Calculated properties

| Formula | Symmetry | Case | Method | Remark | Result | observed |
|---|---|---|---|---|---|---|
| titanite-type CaGe2O5 | C2/c | at 8 GPa | hybrid DFT (HSE06) | - | lowest photon energy hν with α ≥ 10 μm⁻¹ 6.346 eV; reflectivity R(λ = 589 nm) 8.428 %; n at 589 nm 1.818; optical constant k at λ = 589 nm 0.000; n at 193 nm 2.118; optical constant k at λ = 193 nm 0.159 | - |
| tetragonal indium(II) telluride | - | uniaxial strain ε = +1.6% along [001] | hybrid DFT (HSE06) | - | lowest photon energy hν with α ≥ 10 μm⁻¹ 1.932 eV; reflectivity R(λ = 589 nm) 39.68 %; n at 589 nm 4.322; optical constant k at λ = 589 nm 0.582; n at 193 nm 1.106; optical constant k at λ = 193 nm 2.215 | - |
| BaNiSe2O8 | #148 | - | DFT (PBEsol) | - | lowest photon energy hν with α ≥ 10 μm⁻¹ 3.147 eV; reflectivity R(λ = 589 nm) 13.92 %; n at 589 nm 2.190; optical constant k at λ = 589 nm 0.014; n at 193 nm 2.136; optical constant k at λ = 193 nm 0.799 | - |
| K6OSe2 | #164 | - | DSH | - | lowest photon energy hν with α ≥ 10 μm⁻¹ 4.694 eV; reflectivity R(λ = 589 nm) 8.220 %; n at 589 nm 1.804; optical constant k at λ = 589 nm 0.000; n at 193 nm 2.574; optical constant k at λ = 193 nm 0.494 | - |
| Li3AgLu4Te8 | P-3m1 | - | DFT (PBEsol) | - | lowest photon energy hν with α ≥ 10 μm⁻¹ 1.687 eV; reflectivity R(λ = 589 nm) 41.73 %; n at 589 nm 4.091; optical constant k at λ = 589 nm 1.472; n at 193 nm 1.593; optical constant k at λ = 193 nm 2.276 | - |
| cupric sulfate (CuSO4) | #15 | - | DFT (PBEsol) | - | lowest photon energy hν with α ≥ 10 μm⁻¹ 1.610 eV; reflectivity R(λ = 589 nm) 10.89 %; n at 589 nm 1.826; optical constant k at λ = 589 nm 0.458; n at 193 nm 1.944; optical constant k at λ = 193 nm 0.062 | CuSO4 (hydrocyanite): refractive index 1.733 (at 589 nm, single value) |
| Li2TaBiO6 | R3 | - | hybrid DFT (HSE06) | - | lowest photon energy hν with α ≥ 10 μm⁻¹ 3.572 eV; reflectivity R(λ = 589 nm) 15.67 %; n at 589 nm 2.310; optical constant k at λ = 589 nm 0.000; n at 193 nm 2.694; optical constant k at λ = 193 nm 0.528 | - |
| xenon (Xe) | #194 | - | r2SCAN+D3(BJ) | - | lowest photon energy hν with α ≥ 10 μm⁻¹ 7.703 eV; reflectivity R(λ = 589 nm) 4.711 %; n at 589 nm 1.554; optical constant k at λ = 589 nm 0.000; n at 193 nm 1.805; optical constant k at λ = 193 nm 0.000 | Xe (solid, Fm-3m): refractive index 1.485 (at 589 nm, 80 K) |
| Be2Zn2STe3 | Pmm2 | at 0.5 GPa | DFT (r2SCAN) | - | lowest photon energy hν with α ≥ 10 μm⁻¹ 3.296 eV; reflectivity R(λ = 589 nm) 23.76 %; n at 589 nm 2.902; optical constant k at λ = 589 nm 0.009; n at 193 nm 2.075; optical constant k at λ = 193 nm 2.642 | - |
| γ-germanium(II) telluride | #62 | at a pressure of 1 GPa | r2SCAN+rVV10 | doubtful: the cell's symmetry or starting geometry may have kept it from a lower structure | lowest photon energy hν with α ≥ 10 μm⁻¹ 0.388 eV; reflectivity R(λ = 589 nm) 77.64 %; n at 589 nm 3.374; optical constant k at λ = 589 nm 6.421; n at 193 nm 1.810; optical constant k at λ = 193 nm 1.570 | GeTe (R3m) at ambient pressure: refractive index 6 (polycrystal, 298 K, zero-frequency limit, electronic part only) |
| Au2GaAsSe4 | I-4 | on the lattice of Ag2GaAsSe4 | DFT (r2SCAN) | - | lowest photon energy hν with α ≥ 10 μm⁻¹ 1.197 eV; reflectivity R(λ = 589 nm) 40.73 %; n at 589 nm 2.858; optical constant k at λ = 589 nm 2.098; n at 193 nm 2.026; optical constant k at λ = 193 nm 1.785 | - |
| CaGeP2O8 | C2/c | - | DFT (r2SCAN) | - | lowest photon energy hν with α ≥ 10 μm⁻¹ 6.223 eV; reflectivity R(λ = 589 nm) 6.994 %; n at 589 nm 1.719; optical constant k at λ = 589 nm 0.000; n at 193 nm 2.028; optical constant k at λ = 193 nm 0.240 | - |
| LaSn2TaO6 | #225 | - | hybrid DFT (HSE06) | - | lowest photon energy hν with α ≥ 10 μm⁻¹ 3.429 eV; reflectivity R(λ = 589 nm) 21.95 %; n at 589 nm 2.763; n at 193 nm 1.877; optical constant k at λ = 193 nm 1.707 | - |
| TlI-type stannous sulfide | - | under uniaxial strain of +1.6% in the [010] direction, other dimensions fixed | r2SCAN+rVV10 | - | lowest photon energy hν with α ≥ 10 μm⁻¹ 1.520 eV; reflectivity R(λ = 589 nm) 48.35 %; n at 589 nm 5.033; optical constant k at λ = 589 nm 1.607; n at 193 nm 1.264; optical constant k at λ = 193 nm 2.085 | unstrained SnS (orthorhombic): refractive index 3.6 (single crystal, infrared, extrapolated to zero wavelength, excluding lattice and free-carrier parts, infrared reflection) |
| hexagonal dilithium peroxide | - | uniaxial strain ε = -1.5% along [1-100] | DD-r2SCANH | - | lowest photon energy hν with α ≥ 10 μm⁻¹ 7.482 eV; reflectivity R(λ = 589 nm) 4.942 %; n at 589 nm 1.572; optical constant k at λ = 589 nm 0.000; n at 193 nm 1.748; optical constant k at λ = 193 nm 0.001 | - |
| antifluorite dimagnesium germanide | #225 | uniaxial strain ε = -1% along [001] | DFT (r2SCAN) | - | lowest photon energy hν with α ≥ 10 μm⁻¹ 2.267 eV; reflectivity R(λ = 589 nm) 43.95 %; n at 589 nm 4.930; optical constant k at λ = 589 nm 0.148; n at 193 nm 0.592; optical constant k at λ = 193 nm 2.242 | unstrained Mg2Ge (Fm-3m): refractive index 3.9 (at 550 nm, approximate value) |
| CH6N3O4Re | #2 | - | DD-RSH-CAM+SOC | - | lowest photon energy hν with α ≥ 10 μm⁻¹ 7.402 eV; reflectivity R(λ = 589 nm) 6.695 %; n at 589 nm 1.698; optical constant k at λ = 589 nm 0.000; n at 193 nm 1.986; optical constant k at λ = 193 nm 0.000 | - |
| In2CS | I-42d | +3% uniaxial strain along [110] | DFT (r2SCAN) | - | lowest photon energy hν with α ≥ 10 μm⁻¹ 2.483 eV; reflectivity R(λ = 589 nm) 26.35 %; n at 589 nm 3.074; optical constant k at λ = 589 nm 0.314; n at 193 nm 1.882; optical constant k at λ = 193 nm 1.973 | - |
| coesite (silicon(IV) oxide) | - | (100)-plane biaxial strain: -2% | evGW0@r2SCAN | - | lowest photon energy hν with α ≥ 10 μm⁻¹ 10.98 eV; reflectivity R(λ = 589 nm) 4.134 %; n at 589 nm 1.510; optical constant k at λ = 589 nm 0.000; n at 193 nm 1.577; optical constant k at λ = 193 nm 0.000 | unstrained SiO2 (coesite, C2/c): refractive index 1.595 (at 589 nm, mean index, natural mineral) |
| post-perovskite MgGeO3 | Cmcm | -1% biaxial strain in the (100) plane | hybrid DFT (HSE06) | - | lowest photon energy hν with α ≥ 10 μm⁻¹ 6.128 eV; reflectivity R(λ = 589 nm) 8.757 %; n at 589 nm 1.841; optical constant k at λ = 589 nm 0.000; n at 193 nm 2.081; optical constant k at λ = 193 nm 0.185 | unstrained MgGeO3 (phase not stated): refractive index 1.755 (at 589 nm, middle principal value) |
| Sb2TeO6 | #68 | - | SCAN | - | lowest photon energy hν with α ≥ 10 μm⁻¹ 2.552 eV; reflectivity R(λ = 589 nm) 23.45 %; n at 589 nm 2.877; optical constant k at λ = 589 nm 0.045; n at 193 nm 2.140; optical constant k at λ = 193 nm 1.572 | - |
| CsTaSb2O8 | C2/m | on the lattice of CsTaAs2O8 | DFT (r2SCAN) | - | lowest photon energy hν with α ≥ 10 μm⁻¹ 3.825 eV; reflectivity R(λ = 589 nm) 10.41 %; n at 589 nm 1.953; optical constant k at λ = 589 nm 0.000; n at 193 nm 1.920; optical constant k at λ = 193 nm 0.820 | - |
| HfGe2SiO8 | #59 | - | DFT (PBEsol) | - | lowest photon energy hν with α ≥ 10 μm⁻¹ 4.224 eV; reflectivity R(λ = 589 nm) 13.84 %; n at 589 nm 2.185; optical constant k at λ = 589 nm 0.004; n at 193 nm 2.472; optical constant k at λ = 193 nm 0.801 | - |
| YLuZn2P2O2 | #10 | - | DFT (r2SCAN) | - | lowest photon energy hν with α ≥ 10 μm⁻¹ 3.046 eV; reflectivity R(λ = 589 nm) 27.10 %; n at 589 nm 3.172; optical constant k at λ = 589 nm 0.023; n at 193 nm 1.594; optical constant k at λ = 193 nm 2.250 | - |
| LaAlSe2 | #8 | at a pressure of 3 GPa | GW (G₀W₀@r2SCAN) | - | lowest photon energy hν with α ≥ 10 μm⁻¹ 2.188 eV; reflectivity R(λ = 589 nm) 35.35 %; n at 589 nm 3.900; optical constant k at λ = 589 nm 0.346; n at 193 nm 2.495; optical constant k at λ = 193 nm 2.110 | - |
| MgLi2SiSe4 | I-42m | - | DFT (PBEsol) | - | lowest photon energy hν with α ≥ 10 μm⁻¹ 3.217 eV; reflectivity R(λ = 589 nm) 19.85 %; n at 589 nm 2.607; optical constant k at λ = 589 nm 0.000; n at 193 nm 2.457; optical constant k at λ = 193 nm 1.877 | - |
| As2O3 | P63mc | at 12 GPa | mBEEF | - | lowest photon energy hν with α ≥ 10 μm⁻¹ 2.858 eV; reflectivity R(λ = 589 nm) 26.97 %; n at 589 nm 3.151; optical constant k at λ = 589 nm 0.168; n at 193 nm 2.250; optical constant k at λ = 193 nm 2.090 | As2O3 (claudetite) at ambient pressure: refractive index 1.92 (at 589 nm, anisotropic crystal) |
| Ag4C4N4Te3S | #6 | (001)-plane biaxial strain: +4.5% | GW (G₀W₀@HSE06) | - | lowest photon energy hν with α ≥ 10 μm⁻¹ 3.958 eV; reflectivity R(λ = 589 nm) 11.53 %; n at 589 nm 2.028; n at 193 nm 2.220; optical constant k at λ = 193 nm 1.545 | - |
| KNaLiAu3P2 | #160 | - | hybrid DFT (HSE06) | - | lowest photon energy hν with α ≥ 10 μm⁻¹ 1.353 eV; n at 589 nm 3.037; n at 193 nm 1.349; optical constant k at λ = 193 nm 1.436 | - |
| Ga5H9 | #107 | at a pressure of 2 GPa | GW (G₀W₀@PBEsol) | - | lowest photon energy hν with α ≥ 10 μm⁻¹ 4.015 eV; reflectivity R(λ = 589 nm) 15.18 %; n at 589 nm 2.276; optical constant k at λ = 589 nm 0.000; n at 193 nm 1.853; optical constant k at λ = 193 nm 1.671 | - |
| Ag3CuS2 | #88 | (001)-plane biaxial strain: +1.6% | DD-r2SCANH | - | lowest photon energy hν with α ≥ 10 μm⁻¹ 2.619 eV; reflectivity R(λ = 589 nm) 28.84 %; n at 589 nm 3.316; n at 193 nm 1.943; optical constant k at λ = 193 nm 1.730 | - |
| Mg3ZnS3Te | Pm | - | DFT (PBEsol) | - | lowest photon energy hν with α ≥ 10 μm⁻¹ 3.353 eV; reflectivity R(λ = 589 nm) 19.41 %; n at 589 nm 2.575; optical constant k at λ = 589 nm 0.013; n at 193 nm 2.052; optical constant k at λ = 193 nm 1.883 | - |